Calculated properties

According to PET-MAD-S 1.6 (machine-learned potential), anti-CdCl2-type dicesium oxide (remark: doubtful: it relaxed to a cell whose proportions differ from the given one's by over 8%) has a lowest optical phonon frequency at Γ (imaginary shown as negative) of 54.04 cm⁻¹.